DFT results

- GeSc2SeTe3 (space group Imm2), -2.25% biaxial strain in the (100) plane: DFT (PBEsol) longest distance from Sc to its first shell of neighbours 2.929 Å, strain normal to the (100) plane 0.411 %
- orthorhombic LaScO3 (space group Pnma), +1% biaxial strain in the (001) plane: DFT (PBEsol) longest distance from Sc to its first shell of neighbours 2.119 Å, strain normal to the (001) plane -0.848 %
- Sc2Ti2O7 (space group C2/m), -0.75% biaxial strain in the (010) plane: DFT (r2SCAN) longest distance from Sc to its first shell of neighbours 2.172 Å, strain normal to the (010) plane 0.949 %
- ordered Sc0.8Al0.2N (space group C2/m), -1% biaxial strain in the (010) plane: DFT (PBE) longest distance from Sc to its first shell of neighbours 2.282 Å, strain normal to the (010) plane 0.475 %
- ScInO2Se (space group P2/m), at 5 GPa: DFT (PBEsol) longest distance from Sc to its first shell of neighbours 1.976 Å, change in volume -5.380 %
- Sc2AlGaO6 (space group Cm), at 12 GPa: DFT (PBEsol) longest distance from Sc to its first shell of neighbours 2.177 Å, change in volume -6.658 %
- ScPb2NbO6 (space group Pmm2): DFT (PBE) longest distance from Sc to its first shell of neighbours 2.159 Å
- La2ScAl3O9 (space group Cmmm), at 8 GPa: DFT (PBE) longest distance from Sc to its first shell of neighbours 2.635 Å, change in volume -3.726 %
- BaScInSi2 (space group Cmmm), -1.2% biaxial strain in the (001) plane: DFT (PBE) longest distance from Sc to its first shell of neighbours 2.885 Å, strain normal to the (001) plane 1.428 %
- ordered Sc0.5In0.5N (space group C2/m), -1.6% biaxial strain in the (001) plane: DFT (PBEsol) longest distance from Sc to its first shell of neighbours 2.304 Å, strain normal to the (001) plane 1.040 %
- ScAl5N6 (space group C2/m), +1% uniaxial strain along [010]: DFT (PBEsol) longest distance from Sc to its first shell of neighbours 2.151 Å, mean transverse strain -0.167 %
- ScRh6C2Se2 (space group Pm), +2% biaxial strain in the (010) plane: DFT (PBEsol) longest distance from Sc to its first shell of neighbours 2.534 Å, strain normal to the (010) plane -2.544 %
- YScIn2N4 (space group Pmm2), +0.8% uniaxial strain along [100]: DFT (PBE) longest distance from Sc to its first shell of neighbours 2.365 Å, mean transverse strain -0.178 %
- YSc6AlN8 (space group C2/m), +0.8% uniaxial strain along [001]: DFT (PBE) longest distance from Sc to its first shell of neighbours 2.334 Å, mean transverse strain -0.205 %
- scandium tantalate (space group Cmmm): DFT (PBEsol) longest distance from Sc to its first shell of neighbours 2.144 Å
- Y6ScInN8 (space group C2/m), -1% biaxial strain in the (001) plane: DFT (PBEsol) longest distance from Sc to its first shell of neighbours 2.337 Å, strain normal to the (001) plane 0.574 %
- ScPb2TaO6 (space group Amm2), +1.5% biaxial strain in the (100) plane: DFT (PBE) longest distance from Sc to its first shell of neighbours 2.218 Å, strain normal to the (100) plane -1.006 %
- Sc2GaAlN4 (space group Imm2), +0.5% uniaxial strain along [010]: DFT (PBEsol) longest distance from Sc to its first shell of neighbours 2.280 Å, mean transverse strain -0.127 %
- Sc2InN3 (space group C2/m), +1.6% biaxial strain in the (001) plane: DFT (LDA) longest distance from Sc to its first shell of neighbours 2.276 Å, strain normal to the (001) plane -1.074 %
- Sc5AlN6 (space group C2/m), +0.75% uniaxial strain along [100]: DFT (r2SCAN) longest distance from Sc to its first shell of neighbours 2.280 Å, mean transverse strain -0.132 %
- Sc4Ir7Co (space group C2/m), +0.8% uniaxial strain along [001]: DFT (PBEsol) longest distance from Sc to its first shell of neighbours 3.183 Å, mean transverse strain -0.225 %
- La3Sc (space group Imm2), +2.4% uniaxial strain along [010]: DFT (r2SCAN) longest distance from Sc to its first shell of neighbours 3.886 Å, mean transverse strain -0.657 %
- InScO3 (space group C2/m), +3% biaxial strain in the (010) plane: DFT (PBE) longest distance from Sc to its first shell of neighbours 2.325 Å, strain normal to the (010) plane -1.774 %
- ScInAlN3 (space group Imm2), -1.5% uniaxial strain along [001]: DFT (PBEsol) longest distance from Sc to its first shell of neighbours 2.264 Å, mean transverse strain 0.361 %
- YSc2GaN4 (space group Cm), at 4 GPa: DFT (PBEsol) longest distance from Sc to its first shell of neighbours 2.365 Å, change in volume -2.136 %
- GeSc2Se2Te2 (space group Imm2), +0.5% uniaxial strain along [010]: DFT (PBEsol) longest distance from Sc to its first shell of neighbours 2.910 Å, mean transverse strain -0.049 %
- YScSi2O7 (space group C2), -1% uniaxial strain along [100]: DFT (PBEsol) longest distance from Sc to its first shell of neighbours 2.143 Å, mean transverse strain 0.367 %
- Y2Sc4InN7 (space group Cm), -0.75% uniaxial strain along [100]: DFT (LDA) longest distance from Sc to its first shell of neighbours 2.326 Å, mean transverse strain 0.185 %
- YScSb4 (space group Amm2), -2.4% biaxial strain in the (100) plane: DFT (PBE) longest distance from Sc to its first shell of neighbours 3.237 Å
- Y3Sc2InN6 (space group P2/m), -0.75% uniaxial strain along [100]: DFT (PBEsol) longest distance from Sc to its first shell of neighbours 2.348 Å, mean transverse strain 0.168 %
- Sc2InGa3N6 (space group Pm), -1.5% biaxial strain in the (010) plane: DFT (PBEsol) longest distance from Sc to its first shell of neighbours 2.247 Å, strain normal to the (010) plane 0.920 %
- YSc6InN8 (space group Cmmm), +3% biaxial strain in the (001) plane: DFT (PBE) longest distance from Sc to its first shell of neighbours 2.374 Å, strain normal to the (001) plane -1.351 %